According to HSE06, Ga on Si's site next to Ga on Si's site in diamond cubic Si [Fd-3m] (charge -1, spin 1/2, about D3d symmetry, nucleus: Ga with 3 Si at 2.38 Å and 1 Ga at 2.59 Å, part of the defect and with the most spin, mean of 2 alike) has a net spin on the atom (in its Voronoi cell) of 0.256 electrons, a net s spin on the atom (in its PAW sphere) of 0.008 electrons, a net p spin on the atom (in its PAW sphere) of 0.204 electrons and a net d spin on the atom (in its PAW sphere) of 0.011 electrons.